Calculated properties

| formula | case | functional | remark | N(EF) in cation plane 1 [per eV per cation] | N(EF) in cation plane 2 [per eV per cation] | N(EF) in cation plane 3 [per eV per cation] | N(EF) in cation plane 4 [per eV per cation] | N(EF) in cation plane 5 [per eV per cation] | N(EF) in cation plane 6 [per eV per cation] |
|---|---|---|---|---|---|---|---|---|---|
| a shorted capacitor of polar (Pca21) HfO2 (001) between Si-ended NiSi2(001) electrodes | 8 cation planes thick, fluorite-type NiSi2 strained to fit the film, abrupt single-domain model, polarization counted from cubic fluorite, planes counted from the interface that the polarization points away from | r2SCAN+rVV10 | not checked against measurements; the electrode is strained by up to 6.7%; an electrode reconstructed | 0.062 | 0.0032 | 0.00021 | 2.4e-05 | 7e-05 | 0.00092 |